r²SCAN+rVV10 predicts that Hg(ClO3)(OH) (space group Pbcm) (remark: without LO-TO splitting) has a highest optical phonon frequency at Γ of 3353 cm-1.